Calculated properties

Formula & Space group & Case & Functional & Remark & Conduction band minimum below the vacuum level [eV] \\
\hline
(11-20) rhombohedral CdHg₂Zn₂Se₅ surface & R3m & 8.4 Å slab & SOGGA & - & 4.41 \\
K3F2Br & Immm & (010) surface, 13.1 Å film & rev-vdW-DF2 & - & 1.70 \\
In2Ga2SSe3 & Pm & sheet, 2 layers & PBEsol+D3(BJ) & doubtful & 4.45 \\
(11-20) rhombohedral HgGaSbTe surface & R3m & 11.1 Å slab & r2SCAN+D3(BJ) & - & 4.05 \\
(010) monoclinic MgPb₂SnSe₄ surface & C2/m & 10.4 Å slab & WC & - & 4.16 \\
stannite Cu2HgGeTe4 & I-42m & (100) surface, 9.2 Å film & HSE & - & 4.71 \\
GaAl2N3 & I-4m2 & (100) surface, 9.4 Å film & HSE & - & 2.87 \\
ScSbSeTe₂ & - & 2D form & r²SCAN & - & 4.22 \\
triclinic AuGaBrI₃ & P1 & 2D form, 1 layer thick & rev-vdW-DF2 & doubtful & 4.13 \\
(100) orthorhombic MgLaNO surface & Pca2₁ & 8.5 Å slab & r2SCAN+D3(BJ)-ATM & - & 1.50 \\
Cs2Sb2Al2O7 & P-3m1 & (10-11) surface, 8.7 Å film & HISS & - & 2.01 \\
MgZn4Se5 & I-4 & (100) surface, 9.0 Å film & LDA & - & 4.58 \\